Simulation summary

Formula & Space group & System & Theory & Computed band gap [eV] \\
\hline
α-aluminum arsenate & - & cell parameters taken from AlPO$_4$ & PBE+D3(BJ) & 3.90 \\
NbAl$_2$ & I4/mmm, No. 139 & under an applied pressure of 9 GPa & WC & 0.00 \\